Compound, System, Method, Remark, log10 of the elementary-step rate per free surface site in s⁻¹ from the gas at p = 1 Torr and T = 25 °C, log10 of the elementary-step rate per free surface site in s⁻¹ from the gas at p = 1 Torr and T = 250 °C, log10 of the elementary-step rate per free surface site in s⁻¹ from the gas at p = 1 Torr and T = 600 °C, Decadic logarithm of the barrier-crossing rate constant in s⁻¹ from the adsorbed state at 25 °C, Decadic logarithm of the barrier-crossing rate constant in s⁻¹ from the adsorbed state at 250 °C, Decadic logarithm of the barrier-crossing rate constant in s⁻¹ from the adsorbed state at 600 °C
amorphous SiO2 slab carrying 4.1 F atoms per nm² of surface, "etch step (*O)SiF3 + ClF3(g) → *OClF2 + SiF4(g) (ClF3 breaking the last Si-O back bond; once the site has reacted with 2 HF), Si site, reactant r(Si-F) = 1.56, 1.57, 1.57 Å and r(Si-O) = 1.60 Å, rupture of the 1.60 Å bond, A_cell = 1.45 nm²", transition-state theory on HSE06-D3(BJ)//r2SCAN+rVV10 with a ωB97M-V cluster correction, "r2SCAN+rVV10 missed its lab check on barriers; a lower path may exist; one patch of a glass that a learned potential made; one site of one small amorphous model; the surface is metastable, as it has a lower form", -18.9, -11.0, -6.6, -12.5, -2.6, 2.6